Calculated properties

Q: What does RPA@PBEsol give for Co<sub>2</sub>Nb in Immm (remark: doubtful: it includes the strain energy of another functional's geometry)?
A: The ΔE<sub>f</sub> is 0.05 eV per atom.
In the lab, Co2Nb (Fd-3m) shows a formation enthalpy of -13.7 kcal/mol (298 K).

Q: What does r²SCAN give for YLaCa<sub>2</sub> in P4mm (remark: doubtful)?
A: The electron-phonon resistivity at 300 K is 177.6 uOhm cm.

Q: What does RPA@r²SCAN give for CoCaNaH<sub>6</sub> in F-43m?
A: The ΔE<sub>f</sub> is -0.41 eV per atom.

Q: What does revM11 give for ZnAg<sub>2</sub>SiS<sub>2</sub>Se<sub>2</sub> in C2?
A: The theoretical energy gap is 6.58 eV.